Within HSE06 on r2SCAN geometries, a primary knock-on gallium atom in InGaAs2 (ZB with CuAu ordering, 4 As nearest neighbours, 144-atom cell, 0 K, PKA direction ~3° off [001], 55° off the nearest-neighbour bond, straight-line miss distance 1.9 Å at the As atom 4.6 Å ahead, single run at 14.3 eV) (remark: not checked against measurements) is found to have a stored defect energy after relaxation of 5.36 eV. Within PBEsol on r2SCAN geometries, a recoiling O atom in InGaZnO4 (layered, Ga/Zn-ordered structure, axes b < a < c, bonded to 1 Ga and 3 In, 182-atom cell at 0 K, kicked along [-1 0.49 -0.37], 60° from pointing at a bonded neighbour, on a line that passes 0.8 Å from the Zn atom 3.7 Å ahead, one trajectory after a recoil of 20.6 eV) (remark: not checked against measurements; may depend on the k-points and the cell's size) is found to have a stored defect energy after relaxation of 4.80 eV. Within HSE06 on r2SCAN geometries, a primary knock-on gallium atom in GaN (P63mc) (wurtzite, PKA coordinated by 4 N, 192-atom box at 0 K, initial velocity along [-0.52 1 -0.48 0.13], 41° from the closest bond, line of flight 0.5 Å from the Ga atom 3.2 Å in front, single 46.9 eV event) (remark: not checked against measurements) is found to have a stored defect energy after relaxation of 15.81 eV.